DFT results

Task: estimate the vdW-DF2 result for a (100)-oriented surface of MnFe2Pt8 in C2/m (film 13.3 angstroms in thickness).
Answer: E_vac − E_F 5.04 eV

Q: What does r²SCAN give for a two-dimensional crystal of Cu2VS4 in P-42m (number of layers: 2)?
A: The E_vac − E_F is 6.13 eV.

Q: What does vdW-DF2 give for a (10-10)-oriented surface of CaMgIn in P-62m (film 13.8 angstroms in thickness)?
A: The E_vac − E_F is 2.59 eV.

Q: What does HSE06 give for a Bi-on-Se substitution (site 4 of 5) in a sheet of Ga6Se5S (1/15 substitution) (remark: doubtful)?
A: The E_vac − E_F is 5.67 eV.

Q: What does HSE06 give for a (110)-oriented surface of Sc5IrZn4 in P4/mmm (film 9.3 angstroms in thickness)?
A: The E_vac − E_F is 3.84 eV.

Task: estimate the PBEsol result for a (101)-oriented surface of Ga2SnBi2 in I4/mmm (film 3.7 angstroms in thickness).
Answer: E_vac − E_F 4.36 eV

Task: estimate the PBEsol result for a (100)-oriented surface of Ba2Y2Bi2S in I4/mmm (film 12.9 angstroms in thickness).
Answer: E_vac − E_F 2.71 eV

Q: What does PBEsol give for a (010) thin film of BaSi2 (approx. thickness 8 Å, La instead of the outermost Ba)?
A: The E_vac − E_F is 3.96 eV.

Task: estimate the PBEsol result for the (101) surface of LaSc5Zn4 in P4/mmm (6.5 Å film).
Answer: E_vac − E_F 3.48 eV

Q: What does LDA give for the (100) surface of Ti2Pd2In in P4/mbm (3.7 Å film)?
A: The E_vac − E_F is 4.05 eV.

Task: estimate the HISS result for a (010)-oriented surface of MgPtPd4 in Cmmm (film 11.6 angstroms in thickness).
Answer: E_vac − E_F 4.95 eV

Task: estimate the PBEsol result for a (010)-oriented surface of orthorhombic BaVS3 (film 17.1 angstroms in thickness).
Answer: E_vac − E_F 3.45 eV

Task: estimate the HSE06 result for a (110) film of MgYAuAg (about 7 Å thick, with Hg for the outermost Ag).
Answer: E_vac − E_F 3.52 eV

Q: What does WC give for a (110)-oriented surface of Hf2ZrNi in P4/mmm (film 11.2 angstroms in thickness)?
A: The E_vac − E_F is 3.35 eV.

Q: What does r²SCAN give for a (11-20)-oriented surface of V2CSn MAX phase in P63/mmc (film 6.2 angstroms in thickness)?
A: The E_vac − E_F is 4.07 eV.

Task: estimate the r²SCAN result for the (010) surface of La5Ag4 in C2/m (8.0 Å film).
Answer: E_vac − E_F 2.87 eV

Task: estimate the r2SCAN+SOC result for a (100)-oriented surface of CaMg5Ga2 in Immm (film 10.1 angstroms in thickness).
Answer: E_vac − E_F 3.42 eV

Q: What does r²SCAN give for the (10-10) surface of Mg3Y3CuZn2 in P-62m (19.2 Å film)?
A: The E_vac − E_F is 3.10 eV.

Task: estimate the PBEsol result for a (110)-oriented surface of Sc4AuGa3 in P4/mmm (film 4.7 angstroms in thickness).
Answer: E_vac − E_F 3.78 eV

Q: What does HSE06 give for a (010)-oriented surface of NbPd2 in Immm (film 9.8 angstroms in thickness)?
A: The E_vac − E_F is 4.26 eV.

Q: What does r²SCAN give for a (110)-oriented surface of Sr2PdNiAs4 in Amm2 (film 7.8 angstroms in thickness)?
A: The E_vac − E_F is 3.70 eV.

Task: estimate the HISS result for a (110) thin film of Cs2LiFeCl6 (approx. thickness 14 Å, I instead of the outermost Cl) (remark: doubtful: this k-mesh is coarse for a metal).
Answer: E_vac − E_F 5.94 eV

Q: What does PBEsol give for a (001)-oriented surface of TmAu2 in I4/mmm (film 4.5 angstroms in thickness)?
A: The E_vac − E_F is 4.58 eV.

Q: What does PBEsol give for the (100) surface of CeRu2P2 in I4/mmm (6.0 Å film) (remark: doubtful: the cell's symmetry or starting geometry may have kept it from a lower structure)?
A: The E_vac − E_F is 4.12 eV.

Task: estimate the PBEsol result for a (100)-oriented surface of BaPt2Ga2 in P4/nmm (film 4.4 angstroms in thickness).
Answer: E_vac − E_F 3.27 eV

Task: estimate the PBEsol result for the (100) surface of IrIn3 in Pnma (7.5 Å film).
Answer: E_vac − E_F 4.11 eV

Task: estimate the HSE06 result for a (010)-oriented surface of Lu2Pt in Pnma (film 9.2 angstroms in thickness).
Answer: E_vac − E_F 3.17 eV

Task: estimate the SCAN+rVV10 result for the (100) surface of LaRu2Si2N in I4/mmm (10.2 Å film).
Answer: E_vac − E_F 4.35 eV

Task: estimate the HSEsol result for the (11-20) surface of CoAuIn in P3m1 (8.9 Å film).
Answer: E_vac − E_F 4.54 eV

Q: What does HSE06 give for a (110)-oriented surface of ordered LaAs0.5Sb0.5 in P4/mmm (film 12.6 angstroms in thickness)?
A: The E_vac − E_F is 4.00 eV.

Task: estimate the BEEF-vdW result for a (001)-oriented surface of Fe2Rh2Pt5 in Fmmm (film 11.5 angstroms in thickness).
Answer: E_vac − E_F 5.42 eV

Task: estimate the PBEsol result for a (10-10) thin film of ordered TaW4.5Mo0.5 (~8 Å thick ({211} of the parent cubic lattice)).
Answer: E_vac − E_F 4.35 eV